1. α-cristobalite SiO2(101) with 4.9 single silanols per nm², etch step (*O)3SiF + HF(g) + H2O(g) → (*O)2SiF2 + *OH + H2O(g) (HF breaking the Si-O back bond, with H2O as the proton's relay; biaxially strained by -4%), 1.50 nm² cell: transition-state theory on HSE06-D3(BJ)//r2SCAN+rVV10 (remark: r2SCAN+rVV10 missed its lab check on barriers) log10 of the rate constant of crossing the barrier in s⁻¹ (from the adsorbed state, 25 °C) -13.0, log10 of the rate constant of crossing the barrier in s⁻¹ (from the adsorbed state, 250 °C) -2.3, log10 of the rate constant of crossing the barrier in s⁻¹ (from the adsorbed state, 600 °C) 3.4